Within scalar-relativistic PBE0, the manganese–copper neutral-atom pair in isolation (lowest state identified, atoms colliding head-on, vs. initial relative kinetic energy) (remark: not checked against measurements) is found to have a distance of closest approach (at 1 eV) of 1.804 Å, a distance of closest approach (at 3 eV) of 1.667 Å, a distance of closest approach (at 10 eV) of 1.446 Å, a distance of closest approach (at 30 eV) of 1.206 Å, a distance of closest approach (at 100 eV) of 0.944 Å and a distance of closest approach (at 300 eV) of 0.723 Å. interstitial O in non-crystalline InGaZnO4 (site hosting a peroxide anion at net defect charge 0, cation–O distances 1.91 Å (Ga) and 2.13 Å (In) for one atom, 2.19 and 2.33 Å (both In) for the other) was studied in HSE06 (remark: a learned potential made the glass; not checked against measurements, and a related check on crystals missed; the RPA puts such levels lower in energy; one site in one model; includes a lasting rearrangement of the glass), where its transition level below conduction band (0/-2) equals 1.00 eV. Within ωB97M-V//ωB97X-D3(BJ), the gas-phase dissociative ionization e⁻ + SnH3(vinyl) → SnH3⁺ + C2H3 + 2 e⁻ (remark: not checked against measurements) is found to have a thermochemical threshold energy at 0 K of 10.78 eV. A substitutional chlorine impurity at the oxygen site neighboring a vacant oxygen site (Cl_O–Va_O) in alpha-Al2O3 (R-3c) (charge 0, spin 1/2, about C1 symmetry, nucleus: O with 3 Al at 1.78 to 1.86 Å, 2.56 Å from the atom with the most spin) was studied in DD-PBE0 on HSE06 geometries, where its isotropic ¹⁷O hyperfine coupling a equals -73.8 MHz, its axial ¹⁷O hyperfine coupling b (A∥ = a + 2b) equals -7.62 MHz, its quadrupole coupling eQVzz/h of ¹⁷O equals 3.37 MHz and its net spin on the atom (in its Voronoi cell) equals 0.056 electrons. Within r2SCAN, an In atom (neighbours O at 2.10, 2.12, 2.14, 2.15 and 2.20 Å; nearest metal Zn at 3.04 Å) in amorphous In-Ga-Zn oxide (In:Ga:Zn = 2:1:3) (defect-free, quenched sample 2) (remark: not checked against measurements; a learned potential made the glass) is found to have an initial-state In 1s binding-energy shift (relative to its element's mean in the defect-free film) of 0.32 eV. Within HSE06, substitutional silver (Ag_Si) in c-Si (charge -2, spin 1/2, about C1 symmetry, nucleus: Si with 3 Si at 2.32 to 2.36 Å and 1 Ag at 2.44 Å, with the most spin) is found to have a net spin on the atom (in its Voronoi cell) of 0.261 electrons, a net s spin on the atom (in its PAW sphere) of 0.024 electrons and a net p spin on the atom (in its PAW sphere) of 0.096 electrons. a free-standing (110) film of 8 cation layers cut from monoclinic (P21/c) HfO2 (at +3% biaxial strain, bare) was studied in r2SCAN+rVV10 (remark: not checked against measurements), where its mean cation Bader charge in cation layer 1 (counted from the surface, mean of both faces) equals 2.58 e, its mean cation Bader charge in cation layer 2 (counted from the surface, mean of both faces) equals 2.64 e, its mean cation Bader charge in cation layer 3 (counted from the surface, mean of both faces) equals 2.65 e and its mean cation Bader charge in cation layer 4 (counted from the surface, mean of both faces) equals 2.66 e. TiCl4 on the silicon-terminated (021) surface of C49-phase TiSi2 (lattice parameters a < c < b) was studied in optB88-vdW//rev-vdW-DF2 (remark: the same calculation in rev-vdW-DF2 missed its lab check on binding energies), where its harmonic free energy of adsorption at 10 Pa (200 °C) equals 0.62 eV, its harmonic free energy of adsorption at 10 Pa (300 °C) equals 0.85 eV and its harmonic free energy of adsorption at 10 Pa (400 °C) equals 1.07 eV. electron-attachment-induced dissociation of gaseous ZrO into O⁻ and a neutral zirconium atom was studied in ωB97M-V//ωB97X-D3(BJ) (remark: not checked against measurements; a ground state's spin is unsure; spin-contaminated; an atom's spin-orbit lowering may be too small), where its thermochemical threshold energy at 0 K equals 6.13 eV. The initial uptake of HfI4 after the inhibitor acetylacetone (enol) (100 Pa; a layer with a one-molecule gap in each cell wherever it stays) on bare Cu(111) versus amorphous HfO2 with 6.7 OH per nm² (precursor at 10 Pa) was studied in transition-state theory on optB88-vdW//r2SCAN+rVV10 (no better than guessing on published processes) (remark: r2SCAN+rVV10 missed its lab check on sticking probabilities; first steps on ideal surfaces, not a film's selectivity; one patch of a glass that a learned potential made; the limits are for a further step that takes 1 s or no time; this approach missed its lab check on selectivity; uptake on Cu(111) may be too high; uptake on HfO2 is rough), where its lower limit of log10 of the uptake rate on Cu(111) over that on HfO2 (150 °C) equals 0.0 and its upper limit of log10 of the uptake rate on Cu(111) over that on HfO2 (150 °C) equals 3.1. Within rev-vdW-DF2, the reaction Ti(N(CH3)2)2Cl* + AlH3Cl* → TiH(N(CH3)2)2Cl* + AlH2Cl* on Al-terminated Al3Ti(110) (remark: this method puts whole depositions too far uphill) is found to have a reaction energy (each species adsorbed separately) of -0.37 eV. An In atom (bonded to 6 O; 3.05 Å from the defect) at interstitial H (charge -1; as H on metal; nearest metals In at 1.8 Å, Zn at 2.1 Å, In at 2.6 Å, Zn at 2.8 Å and In at 3.0 Å) in amorphous multicomponent oxide with In, Ga and Zn cations in a mole ratio of 4:1:1 was studied in HSE06 on r2SCAN geometries (remark: such values missed their lab check, which had only other elements; a learned potential made the glass; usually not the lowest form at this charge), where its quadrupole coupling C_Q of ¹¹⁵In equals -172 MHz.